MS-B86bl run on TiPt2Se6 (space group No. 164), at p = 2 GPa finished: electronic density of states near the Fermi level (within about 0.2 eV) = 0.220 states/eV per atom
r2SCAN meta-GGA run on NiAgTe (space group F-43m), on the lattice of NiCuTe finished: electronic density of states near the Fermi level (within about 0.2 eV) = 0.472 states/eV per atom, mean Fermi speed = 6.657 10⁵ m/s, maximum local spin moment = 0.000 Bohr magnetons, ħω_p (directional average) = 5.899 eV, bulk resistivity × MFP, directional mean = 9.825 10⁻¹⁶ Ω m²